Simulation summary

[HISS] O vacancy with added 2 H near the interface of SiO2 on Si(001) (model 3), 0.3 Å deep in Si, measured from interface 1 (remark: one site in one model; shallow levels aren't counted): stable charge across the gap of Si = 0.00 e
[r²SCAN] Si dangling bond (backed by two N and one O) with an added SH near the Si₄O₅N₂/Si(001) interface, 4.1 Å into the a-Si₄O₅N₂ from interface 1 (remark: one site in one model; shallow levels aren't counted; a lower structure may be missing): stable charge across the gap of Si = 0.00 e
[TASK] O_i near the interfaces of the HfO₂/SiO₂/Si(110) stack, 2.3 Å into the amorphous HfO2 from interface 3, the second interface of SiO2 with HfO2, bonded to 3 Hf + 1 O at charge 0, bonded to 2 Hf at charge -2 (remark: one site in one model; shallow levels aren't counted): stable charge across the gap of Si = -2 e